First-principles data

ZrW2AlC2 (space group P63/mmc) by PBEsol -> formation energy -0.39 eV per atom
orthorhombic Au₆Mn₅ (space group Immm, #71), external pressure of 8 GPa by PBEsol -> longest distance from Au to its first shell of neighbours 2.816 Å, change in volume -5.253 %